amorphous SiO$_2$ with 1.4 free OH per nm², ligand transfer O* + Hhfac → O-H* + hfac*, which hands hfac to a top Si atom (originally bonded to 4 O), 1.45 nm² supercell by r²SCAN+rVV10 (remark: one patch of a glass that a learned potential made; the site is in a strained three-membered ring; the surface is metastable, as it has a lower form) -> Bader charge of the reacting Si atom in the activated complex 3.34 e, Bader charge of the reacting H atom in the activated complex 0.67 e